First-principles data

We ran r2SCAN on In2Ga2As3Sb (space group Pmm2) and found that its ΔHf is -0.34 eV per atom. When a 2D sheet of SnSb2Te4 (space group R-3m) (2 layers thick) is calculated with rev-vdW-DF2, the CBM depth below vacuum is 4.52 eV.